Computed values

crystal & space group & theory & computed energy band gap [eV] \\
\hline
Na2PtS2 & Immm & HSE & 1.80 \\